{"compound": "(001) CuCo11O11F surface", "space_group": "C2/m", "system": "on: cation", "method": "r²SCAN+U", "adsorption energy of CO on a metal or metalloid ion [eV]": -1.15, "adsorption energy of H2O on a metal or metalloid ion [eV]": -0.81, "adsorption energy of CO on a metal or metalloid ion less that of H2O [eV]": -0.33}